[DFT (r2SCAN)] YScV2O8 (I-4m2) (remark: signs depend on the cell's orientation): electrons' part of the Pockels coefficient (r13) = 0.47 pm/V, electrons' part of the Pockels coefficient (r51) = 0.39 pm/V
[r2SCAN+U] Ca3CoMnO6 (C2/c): nearest neighbours (Mn–O) = 1.90 Å, nearest neighbours (Co–O) = 2.11 Å, nearest neighbours (Ca–O) = 2.34 Å
[DFT (r2SCAN)] Ca3MgO4 (Cmmm): vibrational free energy (50 K) = 57 meV/atom, vibrational free energy (100 K) = 56 meV/atom, vibrational free energy (200 K) = 48 meV/atom, vibrational free energy (298 K) = 32 meV/atom, vibrational free energy (600 K) = -56 meV/atom, vibrational free energy (1000 K) = -230 meV/atom
[DFT (r2SCAN)] tetragonal perovskite barium titanium oxide: percent change of axes for 1 percent of volume (a) = 0.12, percent change of axes for 1 percent of volume (c) = 0.77
[HSE06 with spin–orbit coupling] Ca4Ta6O19 (I23), p-type carriers: highest power factor over relaxation time (300 K) = 14 ×10¹⁰ W/(m K² s), highest power factor over relaxation time (600 K) = 16 ×10¹⁰ W/(m K² s), highest power factor over relaxation time (900 K) = 16 ×10¹⁰ W/(m K² s)
[r2SCAN+rVV10 and r2SCAN] osmium trioxide difluoride (P2_1/c): electron Frohlich coupling = 5.46, electron polaron binding = 226 meV, hole Frohlich coupling = 7.82, mean longitudinal polar phonon = 38 meV
[HSE06 with spin–orbit coupling] InF2 (C2/c), p-type carriers: Seebeck coefficient at 600 K (doping 1e+18 per cm³) = 642 μV/K, Seebeck coefficient at 600 K (doping 1e+19 per cm³) = 444 μV/K, Seebeck coefficient at 600 K (doping 1e+20 per cm³) = 248 μV/K, Seebeck coefficient at 600 K (doping 1e+21 per cm³) = 72 μV/K
[r2SCAN with spin–orbit coupling] AsS2 (P21), holes: highest power factor over relaxation time (300 K) = 5.7 ×10¹⁰ W/(m K² s), highest power factor over relaxation time (600 K) = 14 ×10¹⁰ W/(m K² s), highest power factor over relaxation time (900 K) = 19 ×10¹⁰ W/(m K² s)